{"formula": "Sc2AlSi2", "sg": "C2/m", "case": "Sb at the Si position, 1 of 12 replaced", "xc": "HISS", "density of states within about 0.4 eV of the Fermi level [states/eV per atom]": 0.330}
{"formula": "Ba2H3I(11-20) surface", "sg": "P-3m1", "case": "t_film = 8.9 Å", "xc": "HSE", "electron affinity [eV]": 0.91}
{"formula": "Na2PdCl6", "sg": "R-3", "case": "2D sheet, thickness of 4 layers", "xc": "TASK", "calculated smallest direct gap [eV]": 2.136}
{"formula": "SrSb2O6", "sg": "C2/m", "xc": "GGA-PBEsol", "remark": "doubtful", "hole mass (harmonic mean over directions) [m_e]": 4.284}